Simulation summary

DFT-HSE06 predicts that the point defect Fe_Bi (3-fold site) in laitakarite (Bi4Se3) (25% Fe) has a theoretical energy gap between occupied and unoccupied states of 0.000 eV, a total magnetization of the cell of 3.068 μB and a largest atomic spin magnetic moment of 3.355 μB. HSEsol+SOC predicts that a (110)-oriented surface of LaRhP (I4_1md, No. 109) (7.2 Å film) has a density of states within about 0.2 eV of the Fermi energy of 0.324 states/eV per atom. BEEF-vdW predicts that a (100)-oriented surface of YRh2GaSi (P4/nmm, No. 129) (4.1 Å film) has an E_vac − EF of 4.32 eV. r2SCAN+rVV10 gives Ag substituting for Si in Ni2SiO4 (Fd-3m) (1 in 4) a substitution energy E_sub of 9.29 eV.